Simulation summary

| compound | symmetry | functional | enthalpy of formation [eV/atom] | measured |
|---|---|---|---|---|
| orthorhombic Na₂NiO₂ | Cmc2₁ | r²SCAN+U | -1.35 | - |
| half-Heusler LaPdBi | - | r²SCANh | -1.20 | - |
| SrCu3Sn4O12 | Im-3 | r²SCAN+U | -1.76 | - |
| SrMg4Ge3 | P4/mmm | r²SCAN | -0.46 | - |
| Pd7Au3 | C2/m | r²SCAN | -0.06 | - |
| Mo4O11 | Pc | r²SCAN+U | -1.93 | Mo4O11 (phase not stated): formation enthalpy = -2807 kJ/mol |
| CrHfF6 | I4/mmm | r²SCAN+U | -3.54 | - |
| orthorhombic ZnAlSbTe | Pmn2₁ | r²SCAN+rVV10 | -0.38 | - |
| Ba3In2O6 | I4/mmm | HSE | -2.20 | - |
| YNi4P2 | P42/mnm | r²SCAN | -0.86 | - |
| orthorhombic Ho₂PdO₄ | Cmce | r²SCAN+rVV10 | -3.02 | - |
| tetragonal Mg₂Tc | P4/nmm | r²SCAN | 0.00 | - |
| K2CeTe3O12 | R-3m | r²SCAN | -1.69 | - |
| Y2CuGe4 | Amm2 | r²SCAN | -0.62 | - |
| tetragonal Ti₅In₂Sb | I4/mmm | r²SCAN+rVV10 | -0.37 | - |
| tetragonal AcBiSe | I4/mmm | r²SCAN+rVV10 | -1.69 | - |
| orthorhombic K₂CuVS₄ | Fddd | r²SCAN | -1.20 | - |
| Fe2Si3 | P-3m1 | r²SCAN | -0.17 | - |
| orthorhombic Al₂SiO₄F₂ | Pnma | r²SCAN | -3.43 | formation enthalpy = -3084.5 kJ/mol (topaz, 298.15 K) |
| tolovkite (IrSbS) | P213 | r²SCAN | -0.59 | - |
| monoclinic Zn₂Sn₂SbAs₃ | C2 | r²SCANh | -0.23 | - |
| cubic KBa₂IO₆ | Fm3̄m | r²SCAN | -1.92 | - |
| Y4Ni3Zn | Pmm2 | r²SCAN | -0.36 | - |
| hexagonal YInO₃ | P6₃cm | r²SCAN | -2.86 | - |